First-principles data

gaseous GeCl3(NSi2H6) (NSi2H6: disilylamido) was studied in PBE0-D3(BJ), where its Ge-Cl distance (centre to ligand) equals 2.125 Å, its Ge-N distance (centre to ligand) equals 1.796 Å, its intrinsic atomic orbital charge on the central Ge equals 1.12 e and its Bader charge on the central Ge equals 2.05 e.